HSE06 hybrid DFT run on Li2Be2SiS5 (#1) finished: E_form = -1.1 eV/atom
r2SCAN+U run on Cr2O3 (chromic oxide) (#60) finished: E_form = -2.3 eV/atom; vs experiment: Cr2O3 (R-3c): formation enthalpy -1139.7 kJ/mol (298 K)
r2SCAN+rVV10 run on V2MoO8 (#35), without spin polarization finished: E_form = -2.2 eV/atom
r2SCAN meta-GGA run on VCr2SiB5 (#25) finished: E_form = -0.4 eV/atom
r2SCAN meta-GGA run on AgCdAlTe3 (#20) finished: E_form = -0.5 eV/atom
r2SCAN meta-GGA run on Pr2Fe2O3S2 (#139) finished: E_form = -2.2 eV/atom
DFT (PBEsol) run on Mg4Ta2WAu5 (#123) finished: E_form = -0.4 eV/atom
r2SCAN meta-GGA run on TiTa14V3C9 (#143) finished: E_form = -0.7 eV/atom
r2SCAN meta-GGA run on GaSiAsSe (#160) finished: E_form = -0.4 eV/atom
SCAN run on Pd6ThO8 (#225) finished: E_form = -1.3 eV/atom
r2SCAN meta-GGA run on TiMoC2 (#12) finished: E_form = -0.5 eV/atom
r2SCAN meta-GGA run on MgP2 (#33) finished: E_form = -0.5 eV/atom
HSE06 hybrid DFT run on AlTa8IO25 (#82) finished: E_form = -2.5 eV/atom
r2SCAN meta-GGA run on CaGeN2 (#92) finished: E_form = -0.8 eV/atom
r2SCANh run on Sr2HfZrSe2S4 (P21/c) finished: E_form = -2.0 eV/atom
r2SCAN meta-GGA run on Ca3Pt2Ga2 (#57) finished: E_form = -0.9 eV/atom
r2SCAN meta-GGA run on ZnBe31O32 (P-43m) finished: E_form = -2.9 eV/atom
DFT (PBEsol) run on LiSr2AlSi2 (Ibam) finished: E_form = -0.4 eV/atom
r2SCAN meta-GGA run on Th4P3 (Pm-3m) finished: E_form = -1.3 eV/atom
r2SCAN meta-GGA run on Rb4Pt3S5 (#193) finished: E_form = -1.0 eV/atom
r2SCAN meta-GGA run on CuSiP2 (#122) finished: E_form = -0.2 eV/atom
r2SCAN0 run on Pt2Hf3O10 (#12) finished: E_form = -2.5 eV/atom
r2SCAN meta-GGA run on Ga2AlN3 (#44) finished: E_form = -1.0 eV/atom
r2SCAN meta-GGA run on CsPt4HgAs (Cmmm) finished: E_form = -0.3 eV/atom